Computed values

WC predicts that Fe2CoPd3 in P2/m has a density of electronic states g(E) within roughly 0.2 eV on either side of the Fermi level of 0.954 states/eV per atom, a near-EF spin polarization of -69.77 % and a largest atomic spin magnetic moment of 3.028 Bohr magnetons.
HISS gives Al₃Co₂W₃ in P6̄2m, #189 ((112̄0)-plane biaxial strain: +2.4%) a density of electronic states g(E) within roughly 0.2 eV on either side of the Fermi level of 0.329 states/eV per atom, a ΔE vs. the undeformed cell of 17.66 meV per atom and an average in-plane stress (tensile positive) of 8.725 GPa.
WC predicts that PtSi₄ in Ccce, #68 has a density of electronic states g(E) within roughly 0.2 eV on either side of the Fermi level of 0.114 states/eV per atom.
HSE06 predicts that titanium monosilicide (TiSi) in P4/mmm, #123 (lattice parameters set to TiAl values) (remark: doubtful) has a density of electronic states g(E) within roughly 0.2 eV on either side of the Fermi level of 0.369 states/eV per atom.